{"compound": "Ag₃Sn", "space_group": "P6₃/mmc, hexagonal", "method": "AM05", "theoretical electronic band gap [eV]": 0.0, "experiment": "Ag3Sn (Pmmn): band gap 0 eV (a metal, no gap)"}
{"compound": "La2Ir3CdSi4", "space_group": "P-4m2", "system": "at 1.5 GPa", "method": "BEEF-vdW", "near-Fermi-level density of states (DOS, window half-width ≈ 0.2 eV) [states/eV per atom]": 0.611}
{"compound": "ThCr2Si2-type BaRh₂As₂", "method": "DFT-PBEsol", "formation enthalpy [eV atom⁻¹]": -0.8}
{"compound": "Ta4Te7S", "space_group": "Pm", "method": "r2SCAN+D3(BJ)", "length of lattice vector a [Å]": 6.302, "unit-cell parameter b [Å]": 3.637, "lattice parameter c [Å]": 13.73, "density ρ [g/cm³]": 8.809, "mean nearest-neighbour distance [Å]": 2.697, "β (conventional cell) [°]": 99.08}
{"compound": "Hf4Pt4TlInSb2", "space_group": "I-4", "method": "DFT-HSE06", "theoretical lowest direct bandgap [eV]": 1.179, "median optical transition energy [eV]": 3.992}
{"compound": "MgCd3Se4", "space_group": "P21/m", "system": "on the lattice of MgCd3S4", "method": "optPBE-vdW", "near-Fermi-level density of states (DOS, window half-width ≈ 0.4 eV) [states/eV per atom]": 0.190}
{"compound": "GeTa₄C₄Sn", "space_group": "I4̄, tetragonal", "method": "MGGAC", "near-Fermi-level density of states (DOS, window half-width ≈ 0.2 eV) [states/eV per atom]": 0.504}
{"compound": "RuO2", "space_group": "P42/mnm", "system": "-0.5% biaxial strain in the (110) plane", "method": "SCAN", "near-Fermi-level density of states (DOS, window half-width ≈ 0.2 eV) [states/eV per atom]": 0.485}
{"compound": "Ti6MoCu", "space_group": "Pmmm", "method": "HISS", "near-Fermi-level density of states (DOS, window half-width ≈ 0.2 eV) [states/eV per atom]": 0.921}
{"compound": "MgCd₃Zn₂S₆", "space_group": "P3m1, trigonal", "system": "-3% biaxial strain in (112̄0), no Poisson relaxation", "method": "revM06", "theoretical electronic band gap [eV]": 4.1}
{"compound": "HfPt2S6", "space_group": "P-31m", "method": "rev-vdW-DF2", "remark": "without LO-TO splitting", "maximum zone-center phonon frequency (no LO-TO splitting) [cm^-1]": 335}
{"compound": "Pt₅Cu₃", "space_group": "P4/mmm, tetragonal", "method": "GAM", "atomic volume [A^3/atom]": 15}
{"compound": "half-Heusler YNiBi", "space_group": "F4̄3m, cubic", "method": "WC", "remark": "without LO-TO splitting", "maximum zone-center phonon frequency (no LO-TO splitting) [cm^-1]": 186}
{"compound": "Pb2Hg2SnSe5", "space_group": "R3m", "method": "PET-MAD-S 1.6 (machine-learned potential)", "formation enthalpy [eV atom⁻¹]": -0.4}
{"compound": "Cu₂ZnSnS₂Se₂", "space_group": "C2, monoclinic", "method": "PET-OMAD-S (machine-learned potential)", "lowest optical phonon frequency at Γ (imaginary shown as negative) [cm^-1]": 63.34}
{"compound": "C₂₀H₈S₂", "space_group": "P2₁/c, monoclinic", "system": "at 4.5 gigapascals", "method": "rVV10", "electron effective mass [m_e]": 2.63}
{"compound": "Zr₃FeSe₆", "space_group": "R3̄, rhombohedral", "method": "N12", "magnetic moment [Bohr magnetons per atom]": 0.0}
{"compound": "Ti₃Fe₄", "space_group": "I4/mmm, tetragonal", "method": "DFT-PBEsol", "remark": "doubtful", "near-Fermi-level density of states (DOS, window half-width ≈ 0.2 eV) [states/eV per atom]": 1.106, "spin polarisation of the electronic states near the Fermi level [%]": -9.44, "maximum site-projected spin moment [μ_B]": 1.876}
{"compound": "B2 BaSe", "method": "DFT (LDA)", "electron effective mass [m_e]": 0.27}
{"compound": "VSn₂PtS₈", "space_group": "P3̄m1, trigonal", "system": "ferromagnetic (0001) planes stacked antiferromagnetically", "method": "r2SCAN+rVV10", "magnetic moment [Bohr magnetons per atom]": 0.0}
{"compound": "K2AgCoCl6", "space_group": "P-3m1", "method": "WC", "orientationally averaged effective hole mass (harmonic average) [m_e]": 2.669}
{"compound": "BeCd₃TeS₃", "space_group": "Amm2, orthorhombic", "method": "SCAN", "formation enthalpy [eV atom⁻¹]": -0.7}
{"compound": "GdCuF₆", "space_group": "R3̄m, rhombohedral", "method": "DFT-HSE06", "magnetic moment [Bohr magnetons per atom]": 1.1}
{"compound": "Si6CSn4Ge", "space_group": "P1", "system": "-1.5% biaxial strain in the (010) plane", "method": "DFT-r2SCAN", "length of lattice vector a [Å]": 5.550, "unit-cell parameter b [Å]": 6.909, "lattice parameter c [Å]": 7.899, "density ρ [g/cm³]": 4.581, "mean nearest-neighbour distance [Å]": 2.263, "shortest center-to-vertex distance in the Sn coordination polyhedron [Å]": 2.507}
{"compound": "C3H9ClSi", "space_group": "P21/m", "system": "at 8 GPa", "method": "DFT (LDA)", "theoretical electronic band gap [eV]": 5.8}
{"compound": "Mo₃S₂Se₄", "space_group": "Cm, monoclinic", "system": "+2.25% equibiaxial strain in (001)", "method": "r2SCAN+D3(BJ)", "distance from selenium to the furthest atom in its first coordination sphere [Å]": 2.540, "strain along the (001) plane normal [%]": -0.704}
{"compound": "SnHg3S4", "space_group": "P-43m", "system": "+1% biaxial strain in the (001) plane", "method": "GW (G₀W₀@r2SCAN)", "theoretical lowest direct bandgap [eV]": 1.596}
{"compound": "Mg₂HfZrRh₂Ga₂", "space_group": "P4̄m2, tetragonal", "system": "P4̄m2 ordered phase, 67% dissimilar pairs", "method": "DFT-r2SCAN", "atomic volume [A^3/atom]": 17}
{"compound": "Cu₄Zn₅", "space_group": "I4/mmm, tetragonal", "method": "PET-OMat-S (machine-learned potential)", "remark": "doubtful: it relaxed to a cell whose proportions differ from the given one's by over 8%", "atomic volume [A^3/atom]": 13}
{"compound": "Zr₂PtPd", "space_group": "P2₁/m, monoclinic", "method": "MACE-MPA-0 (machine-learned potential)", "atomic volume [A^3/atom]": 19}
{"compound": "SrTe₃", "space_group": "P4̄2₁m, tetragonal", "method": "GAM", "atomic volume [A^3/atom]": 37}
{"compound": "wurtzite InSb", "system": "uniaxial [0001] strain of +2.4%", "method": "MS-PBEl", "strain energy Es [meV/atom]": 5.649, "longitudinal stress in uniaxial tension (+) or compression (−) [GPa]": 1.820}